| compound | system | theory | remark | common logarithm of the forward reaction rate coefficient (per second, from the adsorbed state) at 250 °C |
|---|---|---|---|---|
| amorphous Al2O3 with 7.2 OH per nm² | reaction SiH2Cl2 → SiH2Cl* + Cl*, 1.11 nm² cell, gas at 10 Pa | transition-state theory on rev-vdW-DF2//r²SCAN+rVV10 | this method missed its lab check on sticking probabilities; includes a surface proton's move; one patch of a glass that a learned potential made; other bonds change too; the slab has a lower form; with estimated vibrations | 7.8 |
| a-Si3N4 slab terminated by NH2 (4.3 nm⁻²) and NH (4.3 nm⁻²) | reaction RuO4 → RuO4* (in which the surface's Si-N bond parts) at a full inhibitor layer of butylamine (bound by BuNH2 → C4H11N*; 1.7 per nm²), 1.16 nm² cell, gas at 10 Pa | transition-state theory on optB88-vdW//r²SCAN+rVV10 | not checked against measurements; from a constrained structure, not a true saddle; its edge-sharing tetrahedra may be unusually reactive; one patch of a glass that a learned potential made; the adsorbed precursor is ionized, so this holds only at about one per cell; the slab has a lower form; with estimated vibrations | -29.8 |
| a-HfO2 (6.7 OH/nm²) | reaction HfCl4 → HfCl3* + Cl* at a full inhibitor layer of iodoethane (bound by EtI → C2H5* + I*; 1.7 per nm²), less one molecule per cell,, 1.19 nm² cell, gas at 10 Pa | transition-state theory on rev-vdW-DF2//r²SCAN+rVV10 | not checked against measurements; one patch of a glass that a learned potential made; with estimated vibrations | 0.4 |
| SiOCH model surface of methylated a-SiO2 (2.8 Si-CH3/nm², 1.4 OH/nm²) | reaction O-H* + MoOF4 → O-MoF4(OH)*, 1.45 nm² cell, gas at 10 Pa | transition-state theory on ωB97M-V//r²SCAN+rVV10 | r2SCAN+rVV10 missed its lab check on sticking probabilities; a higher saddle may lie on the way; an unconfirmed saddle; one patch of a glass that a learned potential made; the slab may have a lower form; with estimated vibrations | -3.8 |
| bare ruthenium(0001) | reaction CoCp(CO)2 → Co(C5H5)(CO)* + CO* (CoCp(CO)2 = dicarbonyl(cyclopentadienyl)cobalt) at a full inhibitor layer of butanethiol (bound by BuSH → C4H9S* + ½ H2; 5.7 per nm²), less one molecule per cell,, 1.57 nm² cell, gas at 10 Pa | transition-state theory on optB88-vdW//r²SCAN+rVV10 | not checked against measurements; from a constrained structure, not a true saddle; its electronic state is in doubt; the inhibitors move aside, over an unknown barrier; the top may be a constrained point on the way into the layer; with estimated vibrations | -0.9 |
| hydroxylated ZrO2(-111) in the monoclinic phase, with 4.5 bridging OH/nm² | reaction O-[C3H9Si]* + Hf(NMe2)4 → O-Hf(NMe2)3* + [C3H9Si]NMe2 (Hf(NMe2)4 = tetrakis(dimethylamido)hafnium) at a full inhibitor layer of (dimethylamino)trimethylsilane (bound by SiMe3(NMe2) + H* → SiC3H9* + C2H7N; 3.0 per nm²), less one molecule per cell,, 1.33 nm² cell, gas at 10 Pa | transition-state theory on HSE06-D3(BJ)//r²SCAN+rVV10 | not checked against measurements; from a constrained structure, not a true saddle; with estimated vibrations | -5.4 |
| bare tungsten(110) | reaction [C5H4N]* + Ru(tmm)(CO)3 → [C5H4N]Ru(tmm)(CO)2* + CO (Ru(tmm)(CO)3 = tricarbonyl(trimethylenemethane)ruthenium) at a full inhibitor layer of pyridine (bound by pyridine → C5H4N* + ½ H2; 4.7 per nm²), 1.48 nm² cell, gas at 10 Pa | transition-state theory on rev-vdW-DF2//r²SCAN+rVV10 | not checked against measurements; from a constrained structure, not a true saddle; other bonds change too; with estimated vibrations | -17.0 |
| bare TiN(100) | reaction Ru(tmm)(CO)3 → Ru(tmm)(CO)2* + CO* (Ru(tmm)(CO)3 = tricarbonyl(trimethylenemethane)ruthenium) at a full inhibitor layer of hexanethiol (bound by HexSH → C6H13S* + ½ H2; 5.6 per nm²), 1.78 nm² cell, gas at 10 Pa | transition-state theory on optB88-vdW//r²SCAN+rVV10 | not checked against measurements; from a constrained structure, not a true saddle; its electronic state is in doubt; other bonds change too; with estimated vibrations | -58.4 |
| Si(100)-(2×1), with one OH and one H on each dimer, and every OH on the same side of the row | reaction Si-H* + SiMe3(NMe2) → Si-SiMe3* + HNMe2 (SiMe3(NMe2) = (dimethylamino)trimethylsilane), 1.18 nm² cell, gas at 10 Pa | transition-state theory on optB88-vdW//r²SCAN+rVV10 | r2SCAN+rVV10 missed its lab check on sticking probabilities; with estimated vibrations | -4.1 |
| a-TiO2 (4.1 OH/nm²) | reaction O-H* + MoO2(acac)2 → O-MoO(OH)(acac)2* (MoO2(acac)2 = bis(acetylacetonato)dioxomolybdenum), 1.46 nm² cell, gas at 10 Pa | transition-state theory on HSE06-D3(BJ)//r²SCAN+rVV10 | r2SCAN+rVV10 missed its lab check on sticking probabilities; a higher saddle may lie on the way; a lower path may exist; a lower, reacted state exists; one patch of a glass that a learned potential made; with estimated vibrations | -0.4 |
| bare molybdenum(110) | reaction Hthd → C11H19O2* + H* (by C-H scission; Hthd = 2,2,6,6-tetramethyl-3,5-heptanedione (enol)), 1.54 nm² cell, gas at 10 Pa | transition-state theory on optB88-vdW//r²SCAN+rVV10 | r2SCAN+rVV10 missed its lab check on sticking probabilities; with estimated vibrations | 7.0 |
| bare copper(111) | reaction Ru(EtCp)(dmpd) → Ru(dmpd)* + EtCp* (Ru(EtCp)(dmpd) = (2,4-dimethylpentadienyl)(ethylcyclopentadienyl)ruthenium), 0.88 nm² cell, gas at 10 Pa | transition-state theory on rev-vdW-DF2//r²SCAN+rVV10 | this method missed its lab check on sticking probabilities; crowded by its periodic images; the saddle covers only part of the step; with estimated vibrations | -0.9 |